Computed values

Li$_{2}$CdSiO$_{4}$ (C222$_{1}$), [001] axis strained uniaxially by +1% by HSE06@PBE → computed E$_{g}$^dir 4.455 eV
C11b Cr$_{2}$Al (I4/mmm), uniaxial [110] strain of +2%, laterally clamped by SCAN → density of electronic states g(E) within roughly 0.2 eV on either side of the Fermi level 0.777 states/eV per atom, average electron speed at the Fermi level 3.017 10⁵ m/s
Mg$_{3}$Zn$_{3}$S$_{5}$Se (P3m1), [11$\bar{2}$0] axis strained uniaxially by -0.75% by LAK → electron band mass 0.26 m_e
Cd$_{2}$Hg$_{2}$ZnS$_{5}$ (Imm2) by Stillinger-Weber (force field) → V/N 23.8 Å3/atom